{"formula": "β-Si3N4(0001) with 6.0 NH2 and 6.0 NH per nm²", "case": "reaction N-H* + SiH3Me → N-SiH2Me* + H2 (first ligand exchange), 1.50 nm² cell", "xc": "r2SCAN+rVV10", "remark": "charges from the smooth valence density", "QTAIM charge on the reacting N atom at the transition state [e]": -1.89, "QTAIM charge on the reacting Si atom at the transition state [e]": 2.73}